Calculated properties

formula, system, theory, remark, result
"SiMe4 adsorbed on Si(110), with one H on each top Si atom", "molecular adsorption, coverage 0.80 nm⁻²", r²SCAN+rVV10, not checked against measurements, adsorbate binding energy Eb (more negative = stronger binding) -0.28 eV
"SiH2(NEt2)2 adsorbed on dried amorphous SiO2, with strained, exposed Si and 1.4 free OH per nm²", "molecular adsorption, coverage 0.69 nm⁻²", ωB97M-V//r²SCAN+rVV10, "the same calculation in r2SCAN+rVV10 missed its lab check; one small patch, and a learned potential made the glass; the surface is metastable, as it has a lower form; at best metastable, as a reacted form is lower in r2SCAN+rVV10", adsorbate binding energy Eb (more negative = stronger binding) -1.92 eV
CO2 adsorbed on bare α-Al2O3(0001), "coverage 0.73 per nm², intact", rev-vdW-DF2//r²SCAN+rVV10, -, adsorbate binding energy Eb (more negative = stronger binding) -1.38 eV
C6H6 adsorbed on the Rh (111) facet, -, rev-vdW-DF2, "this method missed its lab check; some starts fell apart, so it may be short-lived", adsorption energy ΔE_ads (exothermic negative) -2.39 eV; formation energy relative to CH4(g) and H2(g) 3.97 eV
imidazole adsorbed on β-Si3N4(0001) with 6.0 F and 6.0 NH per nm², "coverage 0.67 per nm², intact", ωB97M-V//r²SCAN+rVV10, not checked against measurements, adsorbate binding energy Eb (more negative = stronger binding) -0.61 eV
MoO2I2 adsorbed on the Mo (111) facet, -, rev-vdW-DF2, "this method missed its lab check; a bond is so stretched that an adsorbate may be little more than its pieces; some starts fell apart, so it may be short-lived", "adsorption energy ΔE_ads (exothermic negative) -7.29 eV; formation energy taking Mo(s), HI(g), H2O(g) and H2(g) as the reference states -7.86 eV"
Ru(CH2CHCHCH2)(PhEt) adsorbed on Ru(0001) precovered with 7.5 H per nm², "1.59 nm² cell, PhEt: ethylbenzene", rev-vdW-DF2, this method missed its lab check on clean surfaces, adsorption energy ΔE_ads (exothermic negative) -3.14 eV; adsorption energy penalty vs. the clean surface (positive = weaker binding) 0.24 eV
"PhSH adsorbed on hydroxylated monoclinic ZrO2(-111), with 4.5 bridging OH per nm²", "coverage 0.75 per nm², intact", rev-vdW-DF2//r²SCAN+rVV10, "not checked against measurements; at best metastable, as a reacted form is lower in r2SCAN+rVV10", adsorbate binding energy Eb (more negative = stronger binding) -0.94 eV
"Hf(OMe)4 adsorbed on TiN(111), with a full layer of NH in the places of the next N", "molecular adsorption, coverage 1.08 nm⁻²", rev-vdW-DF2, "not checked against measurements; an idealized termination; counts from the monomer, though the vapour can be largely dimers", adsorbate binding energy Eb (more negative = stronger binding) -0.83 eV
"H2O adsorbed on fluorinated monoclinic HfO2(001), with 7.6 bridging F per nm²", "coverage 0.95 per nm², intact", HSE06-D3//r²SCAN+rVV10, "not checked against measurements; one of several forms of this termination; the surface is metastable, as it has a lower form", adsorbate binding energy Eb (more negative = stronger binding) -1.24 eV
"SiCl4 adsorbed on GaAs(100)-(2×2), ending in As-S pairs", "molecular adsorption, coverage 0.78 nm⁻²", ωB97M-V//r²SCAN+rVV10, not checked against measurements, adsorbate binding energy Eb (more negative = stronger binding) -0.63 eV
"1,2,4-triazole adsorbed on bare Cu(111)", "molecular adsorption, coverage 1.14 nm⁻²", vdW-DF2, the same calculation in r2SCAN+rVV10 missed its lab check, adsorbate binding energy Eb (more negative = stronger binding) -0.55 eV
(3-dimethylaminopropyl)dimethylindium adsorbed on bare wurtzite ZnO(10-10), "molecular adsorption, coverage 0.75 nm⁻²", HSE06-D3//r²SCAN+rVV10, "not checked against measurements; partly dissociated, with a bond stretched by over 18%", adsorbate binding energy Eb (more negative = stronger binding) -2.42 eV
Si2H6 on 2×1-reconstructed Si0.5Ge0.5(100) with both atoms of each dimer capped by one H, "molecular adsorption, coverage 0.82 nm⁻²", RPBE-D3//r²SCAN+rVV10, not checked against measurements; one random arrangement of the alloy, adsorbate binding energy Eb (more negative = stronger binding) -0.30 eV
"BCl3 adsorbed on Ge(100)-(2×1), with one H on each dimer atom", "coverage 0.78 per nm², intact", r²SCAN+rVV10, not checked against measurements, adsorbate binding energy Eb (more negative = stronger binding) -0.29 eV
HCOOH adsorbed on bare W(110), "coverage 0.88 per nm², intact", r²SCAN+rVV10, this method missed its lab check, adsorbate binding energy Eb (more negative = stronger binding) -2.10 eV
AlMe3 adsorbed on bare hexagonal La2O3(0001), "coverage 0.83 per nm², intact", rev-vdW-DF2//r²SCAN+rVV10, "not checked against measurements; counts from the monomer, though the vapour can be largely dimers", adsorbate binding energy Eb (more negative = stronger binding) -2.15 eV